DFT results

transition-state theory on r²SCAN+rVV10 (no better than guessing on published processes) predicts that the initial uptake of RuO4 after the inhibitor 1,3-dimethylimidazol-2-ylidene (100 Pa; a full layer wherever it stays) on Ru(0001) (bare) versus SiOCH, represented by methylated amorphous SiO₂ with 2.8 Si–CH₃ and 1.4 OH per nm² (precursor supplied at 10 Pa) (remark: this method missed its lab check on sticking probabilities; first steps on ideal surfaces, not a film's selectivity; one patch of a glass that a learned potential made; the slab may have a lower form; this approach missed its lab check on selectivity; uptake on Ru(0001) may be too high; uptake on SiOCH may be too low) has a log10 of the relative uptake rate on Ru(0001) versus SiOCH at 150 °C of 13.2, a log10 of the relative uptake rate on Ru(0001) versus SiOCH at 250 °C of 11.5 and a log10 of the relative uptake rate on Ru(0001) versus SiOCH at 350 °C of 10.2.